At the transition-state theory on HSE06-D3(BJ)//r²SCAN+rVV10 (no better than guessing on published processes) level, the initial uptake of tricarbonyl(trimethylenemethane)ruthenium after the inhibitor butanethiol (100 Pa; a full layer wherever it stays) on model native CuO_x surface (Cu2O(100), 5.6 bridge-bonded OH per nm²) relative to an amorphous SiO2 surface (4.1 OH per nm²) (precursor partial pressure 10 Pa) (remark: r2SCAN+rVV10 missed its lab check on sticking probabilities; first steps on ideal surfaces, not a film's selectivity; one patch of a glass that a learned potential made; the limits are for a further step that takes 1 s or no time; the reference surface relaxed to a lower form; the slab has a lower form; this approach missed its lab check on selectivity; uptake on oxidised Cu may be too low) shows a lower bound of log10 of the oxidized-Cu-to-SiO2 uptake-rate ratio at 250 °C of -55.9, a lower bound of log10 of the oxidized-Cu-to-SiO2 uptake-rate ratio at 350 °C of -46.8, an upper end of the estimated range of log10 of the oxidized Cu to SiO2 uptake rate ratio at 250 °C of -53.6 and an upper end of the estimated range of log10 of the oxidized Cu to SiO2 uptake rate ratio at 350 °C of -42.8.